Simulation summary

When Si0.5Ge0.5(100)-(2×1) with H-capped dimers (one H per dimer atom) and adsorbed WCl5 (adsorbed without dissociation, 0.82/nm²) is calculated with r²SCAN+rVV10 (remark: one random arrangement of the alloy), the minimum W-H distance between adsorbate W and surface H is 1.90 Å and the largest adsorption-induced change in W-Cl bond length is 0.053 Å.